Computed values

According to LDA, wurtzite AlN with germanium substituted on 6.25% of cation sites and a compensating cation-vacancy concentration of 2.08% of cation sites (0 GPa, Al44Ge3N48 quasirandom supercell, single configuration, one polar domain) (remark: not checked against measurements) has a piezoelectric modulus e33 of 1.71 C m⁻², a piezoelectric modulus e31 of -0.73 C m⁻², a piezoelectric modulus e15 of -0.36 C m⁻² and an e31,f of -1.25 C m⁻².
At the PBEsol level, polar orthorhombic ZrO2 (space group 29) with a cation-site Sn fraction of 3.12% (unstressed, one Zr31SnO64 special quasi-random structure, single-domain, long axis labelled 1, positive 3 along the polarization relative to the fluorite parent phase) (remark: not checked against measurements) shows a piezoelectric modulus e33 of -1.70 C m⁻², a piezoelectric modulus e31 of -1.85 C m⁻², a piezoelectric modulus e32 of -1.88 C m⁻², a piezoelectric modulus e15 of -0.30 C m⁻² and a piezoelectric modulus e24 of 0.73 C m⁻².
At the r2SCAN+rVV10 level, wurtzite AlN with Be on 12.5% of the cation sites and Hf on 12.5% of the cation sites (stress-free, one quasi-random Al36Be6Hf6N48 cell, single domain) (remark: not checked against measurements) shows a piezoelectric modulus e33 of 2.31 C m⁻², a piezoelectric modulus e31 of -0.77 C m⁻², a piezoelectric modulus e15 of -0.20 C m⁻² and an e31,f of -1.81 C m⁻².
At the r2SCAN level, Pca2₁ Hf0.5Zr0.5O2 with Lu on 3.12% and Ta on 3.12% of the cation sites (unstressed, one Hf15Zr15LuTaO64 special quasi-random structure, single-domain, long axis labelled 1, positive 3 along the polarization relative to the fluorite parent phase) (remark: not checked against measurements) shows a piezoelectric modulus e33 of -1.39 C m⁻², a piezoelectric modulus e31 of -2.00 C m⁻², a piezoelectric modulus e32 of -1.66 C m⁻², a piezoelectric modulus e15 of -0.32 C m⁻² and a piezoelectric modulus e24 of 0.68 C m⁻².
According to r2SCAN+rVV10, polar o-Hf0.5Zr0.5O2 with 12.5% of the cations replaced by Nd and 3.12% of the O sites left vacant as compensation (unstressed, one Hf14Zr14Nd4O62 special quasi-random structure, single-domain, long axis labelled 1, positive 3 along the polarization relative to the fluorite parent phase) (remark: not checked against measurements) has a piezoelectric modulus e33 of -1.03 C m⁻², a piezoelectric modulus e31 of -0.42 C m⁻², a piezoelectric modulus e32 of -1.22 C m⁻², a piezoelectric modulus e15 of 0.16 C m⁻² and a piezoelectric modulus e24 of 0.71 C m⁻².
According to LDA, wz-AlN:Ca,Sn with 16.7% Ca and 16.7% Sn as percentages of all cation sites (0 GPa, Al32Ca8Sn8N48 quasirandom supercell, single configuration, one polar domain) (remark: not checked against measurements) has a piezoelectric modulus e33 of 1.52 C m⁻², a piezoelectric modulus e31 of -0.69 C m⁻², a piezoelectric modulus e15 of -0.42 C m⁻² and an e31,f of -1.32 C m⁻².
According to PBEsol, wurtzite AlN doped with 16.7% B on the cation sites ((0001) film, equibiaxial strain +2%, one SQS realization (Al40B8N48), single polarization domain) (remark: not checked against measurements) has a piezoelectric modulus e33 of 1.97 C m⁻², a piezoelectric modulus e31 of -0.44 C m⁻², a piezoelectric modulus e15 of 0.04 C m⁻² and an e31,f of -1.14 C m⁻².
At the LDA level, Y/F co-substituted polar orthorhombic ZrO2, Y at 6.25% of the cation sublattice and F at 3.12% of the anion sublattice (unstressed, one Zr30Y2O62F2 special quasi-random structure, single-domain, long axis labelled 1, positive 3 along the polarization relative to the fluorite parent phase) (remark: not checked against measurements) shows a piezoelectric modulus e33 of -1.66 C m⁻², a piezoelectric modulus e31 of -1.11 C m⁻², a piezoelectric modulus e32 of -1.62 C m⁻², a piezoelectric modulus e15 of -0.17 C m⁻² and a piezoelectric modulus e24 of 0.75 C m⁻².
According to PBEsol, wurtzite GaN with silicon substituted on 12.5% of cation sites and a compensating cation-vacancy concentration of 4.17% of cation sites (0 GPa, Ga40Si6N48 quasirandom supercell, single configuration, one polar domain) (remark: not checked against measurements) has a piezoelectric modulus e33 of 0.80 C m⁻², a piezoelectric modulus e31 of -0.39 C m⁻², a piezoelectric modulus e15 of -0.29 C m⁻² and an e31,f of -0.58 C m⁻².
According to r2SCAN, wurtzite Al0.67Sc0.33N with hafnium substituted on 6.25% of cation sites and a compensating cation-vacancy concentration of 2.08% of cation sites (0 GPa, Al28Sc16Hf3N48 quasirandom supercell, single configuration, one polar domain) (remark: not checked against measurements) has a piezoelectric modulus e33 of 2.57 C m⁻², a piezoelectric modulus e31 of -0.63 C m⁻², a piezoelectric modulus e15 of -0.19 C m⁻² and an e31,f of -2.33 C m⁻².
According to r2SCAN, Ga,Sc-codoped polar orthorhombic (Pca2_1) ZrO2 with Ga on 3.12% and Sc on 3.12% of the cation sites and compensating vacancies on 1.56% of the O sites (unstressed, one Zr30GaScO63 special quasi-random structure, single-domain, long axis labelled 1, positive 3 along the polarization relative to the fluorite parent phase) (remark: not checked against measurements) has a piezoelectric modulus e33 of -1.22 C m⁻², a piezoelectric modulus e31 of -1.69 C m⁻², a piezoelectric modulus e32 of -1.75 C m⁻², a piezoelectric modulus e15 of -0.25 C m⁻² and a piezoelectric modulus e24 of 0.77 C m⁻².
At the LDA level, wz-AlN:Mg,Hf with 8.33% Mg and 8.33% Hf as percentages of all cation sites ((0001) film, equibiaxial strain -3%, one SQS realization (Al40Mg4Hf4N48), single polarization domain) (remark: not checked against measurements) shows a piezoelectric modulus e33 of 1.42 C m⁻², a piezoelectric modulus e31 of -0.85 C m⁻², a piezoelectric modulus e15 of -0.59 C m⁻² and an e31,f of -1.34 C m⁻².